DFT results

We ran the mean of r2SCAN and BEEF-vdW on O-covered Hf(0001) under a strain of +3% (remark: may be unconverged) and found that its change in work function at 1/4 ML is -0.30 eV.